DFT results

Q: What does GGA-PBEsol give for a (11-20)-oriented AlGaIn2Sb4 surface (space group P3m1) (d_slab = 6.7 Å)?
A: The valence band maximum below the vacuum level is 4.96 eV.

Q: What does GGA-PBEsol give for a (100)-oriented InO3Sc surface (space group C2/m) (d_slab = 5.7 Å)?
A: The valence band maximum below the vacuum level is 6.15 eV.

Task: estimate the GGA-PBE result for a (001)-oriented scheelite lanthanum niobate surface (d_slab = 8.8 Å).
Answer: valence band maximum below the vacuum level 6.90 eV

Task: estimate the HSE06@PBE result for a (110)-oriented BC2N surface (space group P222_1) (d_slab = 10.2 Å).
Answer: valence band maximum below the vacuum level 5.99 eV